compound & space group & case & method & C11 [GPa] & C12 [GPa] & C13 [GPa] & C33 [GPa] & C44 [GPa] \\
\hline
strontium tungstate & No. 141 & lattice fixed to that of CaWO₄ & PET-MAD-S 1.6 (machine-learned potential) & 214.9 & 84.40 & 74.61 & 226.8 & 9.05 \\